Simulation summary

formula; symmetry; method; DOS(E_F) [per eV per atom]
Ti4Zn3LaO12; Im-3, No. 204; r2SCAN+U; 0.14
ZnPtRh2; Cm, No. 8; DFT-r2SCAN; 0.82
Sn2Au4MgSr; R-3m, No. 166; DFT-r2SCAN; 0.31
Pt3Ni3Co2; Pmmm, No. 47; DFT-r2SCAN; 0.83
FeCr2N; Cmcm, No. 63; DFT-r2SCAN; 0.42
Rh2Y3Ge4; C2/m, No. 12; DFT-r2SCAN; 0.51
Sc2FeGa3; P63/mmc; DFT-r2SCAN; 0.62
TiNi2Ge; Fm-3m, No. 225; DFT-r2SCAN; 0.53
ordered Zr0.5Ti0.5Nb7; Cmmm, No. 65; DFT-r2SCAN; 1.48
Zr8C3N2; C2/m, No. 12; DFT-r2SCAN; 0.36
BiSnNi2; Pmmn, No. 59; DFT-r2SCAN; 0.56
Sn2RhBa; Cmcm, No. 63; DFT-r2SCAN; 0.43
CrLaGe3; P63/mmc, No. 194; DFT-r2SCAN; 0.27
Zn5Au3Ag; P63/mcm, No. 193; DFT-r2SCAN; 0.18
SnInZnSe4; Imma, No. 74; r2SCAN+rVV10; 0.28
InAg4Mg2; P1, No. 1; DFT-r2SCAN; 0.29